Crystal	Space group	Case	Theory	Remark	Result
LaMgY	I4mm	Ca(Mg), 1 of 9 replaced	r²SCAN	-	N(E) within ~0.4 eV of EF 1.146 states/eV per atom
Al₂LaY	Fm3̄m	Pb(Al), 1 of 16 replaced	r2SCAN+rVV10	doubtful	energy of substitution -0.2 eV
TaPt2S3Se3	Cm	sheet, 2 layers	rVV10	doubtful	work function φ 4.8 eV
Br₄CoCu₂(101) surface	I4̄2m	4.9 Å thick film	HISS	-	largest on-site spin moment 2.691 μ_B
R-Nb₂O₅	-	As(O) (next to 2 Nb), 1 of 30 replaced	r²SCAN	-	unit-cell parameter a 13.01 angstrom; b lattice parameter 3.780 angstrom; c 4.014 angstrom; avg. dopant–NN distance (2 neighbors) 2.135 angstrom; change in average atomic volume 0.497 %
Ge₂Rh₂U	P4/nmm	-	HSE03	not the ground state	N(E) within ~0.2 eV of EF 0.390 states/eV per atom; spin polarization P close to the Fermi level 11.72 %; largest on-site spin moment 2.150 μ_B
In4TeS3	Fmm2	-	r²SCAN	-	formation energy per atom -0.5 eV atom⁻¹
Al₃Co₂Ru(110) surface	P4/mmm	4.1 Å thick film	PBEsol	-	avg. NN distance rNN 2.442 angstrom; film thickness (nucleus to nucleus) 2.345 angstrom; smallest interatomic separation 2.423 angstrom
Co₅Ge₃	P6₃/mcm	Al(Ge), 1 of 12 replaced	PBEsol	-	N(E) within ~0.4 eV of EF 0.981 states/eV per atom; spin polarization P close to the Fermi level -49.18 %; total magnetization of the cell 13.66 μ_B; largest on-site spin moment 1.203 μ_B
MAX-phase CGaTi₂	-	Hf(Ti), 1 of 16 replaced	WC	doubtful: it includes the strain energy of another functional's geometry	energy of substitution 0.2 eV
Cr₄Se₈Sr	R3̄m	Ta(Cr) (site 1 of 2), 1 of 8 replaced	SOGGA	-	N(E) within ~0.4 eV of EF 0.404 states/eV per atom; spin polarization P close to the Fermi level 66.23 %; total magnetization of the cell 19.15 μ_B; largest on-site spin moment 2.791 μ_B
Ag₃HfS₄	P4̄3m	Sc(Hf), 1 of 4 replaced	r2SCAN+SOC	doubtful: it includes the strain energy of another functional's geometry	energy of substitution 1.1 eV
PSbSnZn	Cc	-	HISS	-	computed bandgap 1.2 eV
Cl₆MgMn₂	C2/m	neutral V(Mg), 36-atom host supercell	DD-r2SCANH	not the ground state	computed widest DOS gap near the Fermi level EF 3.000 eV; computed electronic gap between occupied and empty levels 2.364 eV; total magnetization of the cell 38 μ_B; largest on-site spin moment 4.648 μ_B
F₆MgTi	Fm3̄m	Bi(Mg), 1 of 4 replaced	LDA (VWN)	-	total magnetization of the cell 1 μ_B; largest on-site spin moment 0.249 μ_B
stannite Cu₂GeHgS₄	I4̄2m	substitutional vanadium on the mercury site, 1 of 5 replaced	r²SCAN	doubtful: the run may have ended in a false, metastable or unconverged electronic or spin state	energy of substitution -1.0 eV